Simulation summary

r2SCAN run on trigonal MgHgSeTe [#156] finished: shear modulus (Hill average) = 14.47 GPa, Young's modulus (Hill average) = 38.99 GPa, elastic constant C11 = 65.73 GPa, elastic constant C12 = 36.82 GPa, elastic constant C13 = 27.43 GPa
GFN1-xTB (tight binding) run on cubic AlP finished: shear modulus (Hill average) = 37.87 GPa, Young's modulus (Hill average) = 96.23 GPa, elastic constant C11 = 103.2 GPa, elastic constant C12 = 53.20 GPa, elastic constant C44 = 50.04 GPa, Poisson's ratio (Hill average) = 0.270
PET-OMat-S (machine-learned potential) run on monoclinic Fe3NiB4 [#6] finished: shear modulus (Hill average) = 141.4 GPa, Young's modulus (Hill average) = 358.6 GPa
PET-OMat-S (machine-learned potential) run on Ni3Pt [Pm-3m], on the lattice of Ni3Fe finished: shear modulus (Hill average) = 125.5 GPa, Young's modulus (Hill average) = 332.3 GPa, elastic constant C11 = 416.6 GPa, elastic constant C12 = 263.8 GPa, elastic constant C44 = 175.0 GPa
PET-OMat-S (machine-learned potential) run on orthorhombic RuCo3Si8 [#65] finished: shear modulus (Hill average) = 56.86 GPa, Young's modulus (Hill average) = 153.2 GPa
rev-vdW-DF2 run on orthorhombic GeS [#62] finished: shear modulus (Hill average) = 23.75 GPa, Young's modulus (Hill average) = 57.23 GPa, Poisson's ratio (Hill average) = 0.205
EAM (force field) run on Ni [Fm-3m] finished: shear modulus (Hill average) = 83.92 GPa, Young's modulus (Hill average) = 218.1 GPa, elastic constant C11 = 241.1 GPa, elastic constant C12 = 151.2 GPa, elastic constant C44 = 127.3 GPa [measured: shear modulus = 80 GPa, Young's modulus = 200 GPa (annealed), C11 = 247 GPa (cubic, single crystal, 298 K), C12 = 147.3 GPa (single crystal, 293 K, adiabatic), C44 = 124.7 GPa (cubic, single crystal, 298 K)]
PET-OMAD-S+D3(BJ) (machine-learned potential) run on Ga4Te3Se [P3m1] finished: shear modulus (Hill average) = 20.92 GPa, Young's modulus (Hill average) = 52.52 GPa, elastic constant C11 = 79.63 GPa, elastic constant C12 = 24.37 GPa, elastic constant C13 = 15.69 GPa, elastic constant C33 = 57.31 GPa